{"compound": "a-SiO2 (4.1 OH/nm²)", "system": "reaction O-H* + HfCp2Cl2 → O-Hf(C5H5)2Cl* + HCl (HfCp2Cl2 = dichlorobis(cyclopentadienyl)hafnium) at a full inhibitor layer of bis(dimethylamino)dimethylsilane (bound by SiMe2(NMe2)2 + H* → SiC4H12N* + C2H7N; 2.1 per nm²), 1.45 nm² of surface per supercell", "method": "r2SCAN+rVV10", "remark": "an unconfirmed saddle; one patch of a glass that a learned potential made; the slab has a lower form", "reacting H-Cl distance at the transition state [Å]": 1.43, "reacting Hf-O distance at the transition state [Å]": 2.18, "reacting O-H distance at the transition state [Å]": 1.37, "reacting Hf-Cl distance at the transition state [Å]": 3.65}